Computed values

At the r2SCAN with HSE06 band edges level, N on O's site in Nd(IO3)3 (P21/c) (site 4e at 0.36 0.09 0.95) (remark: further charges may be stable) shows an emission FWHM at 300 K for electron capture in charge state 0 of 0.60 eV.